Simulation summary

- ZrNi2Si2 (I4/mmm), Li substituting for Si, 1 in 10: HSE06 hybrid DFT substitution energy 2.68 eV
- ScZr5Ru4 (P4/mmm): GGA-PBEsol single-crystal elastic constant C33 203.2 GPa, single-crystal elastic constant C44 55.40 GPa, Voigt-Reuss-Hill Poisson ratio ν_VRH 0.310, longitudinal sound velocity v_l (polycrystalline) 5.230 km s⁻¹, transverse elastic wave velocity in the polycrystal 2.745 km s⁻¹, Debye temperature from elastic constants 349.3 K
- Sc3Pd12Sb (P4/mmm), neutral Sc vacancy (site 1 of 2), 32-atom cell, from the pure elements: r2SCAN+SOC (remark: doubtful: it includes the strain energy of another functional's geometry) E_form 5.10 eV
- Pd2Sb (Cc), Bi substituting for Sb (9-fold site), 1 in 12: r2SCAN+SOC electronic DOS in a window of about ±0.4 eV centered on the Fermi energy 0.293 states/eV per atom
- (11-20)-oriented ScPdGa surface (P-6m2), 13.1 Å film: r2SCAN meta-GGA work function φ 4.35 eV
- In2Sn7 (P-31m), (10-11) surface, 8.5 Å film: HSE06 hybrid DFT (remark: doubtful: it includes the strain energy of another functional's geometry) E_surf 0.38 J/m^2
- Hf2ZnC (R-3m), neutral C vacancy, 28-atom cell: r2SCAN meta-GGA mean radial displacement of the defect's first coordination shell (positive outward) 0.060 Å, maximum displacement of a host atom from its unrelaxed position 0.060 Å
- Sc4In2AlN7 (Cm), neutral In vacancy (site 2 of 2), 42-atom cell: GGA-PBEsol (remark: doubtful) total spin magnetic moment of the cell 0.412 μB, highest spin magnetic moment among all atomic sites 0.091 μB